When Tl3BiF6 (P21/c) is calculated with r2SCAN, the K_0 is 31 GPa.
When Ti3N5 (I4/m) is calculated with r2SCAN, the K_0 is 168 GPa.
When NaMoO2 (P63/mmc) is calculated with r2SCAN+U, the K_0 is 105 GPa.
We ran r2SCAN on NbMoGa8 (Pm-3m) and found that its K_0 is 87 GPa.
We ran r2SCAN on Li2MgHf6Zr3N12 (P-3m1) and found that its K_0 is 250 GPa.
When BeWO4 (I41/amd) is calculated with r2SCAN, the K_0 is 284 GPa.
When antiperovskite Sc3InB is calculated with r2SCAN, the K_0 is 83 GPa.
We ran r2SCAN+U on Li2MnF4 (Pmmn) and found that its K_0 is 45 GPa.